formula, space group, system, functional, remark, result
MoPd2Ag, P4/mmm, -, r²SCAN, -, nearest neighbours (Mo–Pd) 2.73 Å; nearest neighbours (Ag–Ag) 2.78 Å
intermetallic BaSr2Zn, P4mm, -, r²SCAN, -, energy of formation -0.09 eV/atom
Ni7PtSi8 (nickel platinum silicide), P-1, -, r²SCAN, "metallic, and in good metals electrons carry most of the heat", bulk over shear modulus 2.08; longitudinal sound speed 6.54 km/s; transverse sound speed 3.54 km/s; mean sound speed 3.95 km/s; Debye temperature 509 K; minimum lattice thermal conductivity 1.4 W/(m K)
ordered ScSe0.75S0.25, Cmmm, -, r²SCAN, -, bulk modulus 91 GPa
Ca3PdPt, P21/c, -, r²SCAN, -, states at Fermi level with spin-orbit coupling 0.37 per eV per atom
intermetallic Pt5Sn, R32, Sn-119 Moessbauer spectrometry, r²SCAN, -, isomer shift against CaSnO3 or SnO2 (Sn) 1.15 mm/s; quadrupole splitting (Sn) -0.61 mm/s; field gradient Vzz (Sn) 7.40 ×10²¹ V/m²; field gradient's asymmetry (Sn) 0.00
CsBaPS4, Pnma, -, r2SCAN+rVV10, -, mean electron mass 0.67 m_e
EuMnRhGe2 (europium manganese rhodium germanide), I-4m2, -, r²SCAN, -, nearest neighbours (Mn–Ge) 2.50 Å; nearest neighbours (Rh–Ge) 2.50 Å; nearest neighbours (Eu–Ge) 3.19 Å
EuPdAl4Si2 (europium palladium aluminum silicide), P4/mmm, -, r²SCAN, -, energy of formation -0.53 eV/atom
C4H6CdClN2O4P, P-1, -, r2SCAN+rVV10 shifted to the HSE06 gap, -, refractive index at long wavelengths 1.76; electronic permittivity 3.09; refractive index at 589 nm 1.79; birefringence at long wavelengths 0.233; birefringence at 589 nm 0.262; Abbe number 28
K3CeP2S8, P21/c, -, HSE06, -, calculated least direct gap 3.45 eV
Y3UN4 (yttrium uranium nitride), I4/mmm, -, r²SCAN, -, nearest neighbours (U–N) 2.31 Å; nearest neighbours (Y–N) 2.43 Å